r2SCAN+D3(BJ) predicts that TaWV2S8 (space group Pmm2) (+0.8% biaxial strain in the (010) plane) has a V/N of 18.4 Å³ per atom.